Simulation summary

S_i in rhodium silicide (Pnma, #62) (under 1 bar of S2, if no compound forms) was studied in r²SCAN+rVV10 on rescaled r²SCAN geometries (remark: not checked against measurements), where its log₁₀ solubility of S (S/host atomic ratio) at 100 °C equals -45.8, its log₁₀ solubility of S (S/host atomic ratio) at 400 °C equals -27.9 and its log₁₀ solubility of S (S/host atomic ratio) at 800 °C equals -19.6.
S_i in titanium disilicide (Fddd, #70) (S takes a site of Si and pushes that atom out, under 1 bar of S2, if no compound forms) was studied in PBEsol on rescaled r²SCAN geometries (remark: not checked against measurements; the lowest interstitial has a host atom off its site, which may take a high barrier to reach), where its log₁₀ solubility of S (S/host atomic ratio) at 400 °C equals -15.8 and its log₁₀ solubility of S (S/host atomic ratio) at 800 °C equals -11.4.
Within r²SCAN, S_i in dititanium nitride (P42/mnm, #136) (S takes a site of N and pushes that atom out, under 1 bar each of H2S and H2, if no compound forms) (remark: not checked against measurements; the lowest interstitial has a host atom off its site, which may take a high barrier to reach; in the undisturbed crystal it would dissolve less, bind to vacancies more strongly and perhaps move faster) is found to have a log₁₀ solubility of S (S/host atomic ratio) at 100 °C of -3.1, a log₁₀ solubility of S (S/host atomic ratio) at 400 °C of -2.9 and a log₁₀ solubility of S (S/host atomic ratio) at 800 °C of -2.6.
Within r²SCAN+rVV10 on rescaled r²SCAN geometries, S_i in trimolybdenum silicide (Pm-3n, #223) (under 1 bar of S2, if no compound forms) (remark: not checked against measurements) is found to have a log₁₀ solubility of S (S/host atomic ratio) at 100 °C of -71.7, a log₁₀ solubility of S (S/host atomic ratio) at 400 °C of -41.7 and a log₁₀ solubility of S (S/host atomic ratio) at 800 °C of -27.7.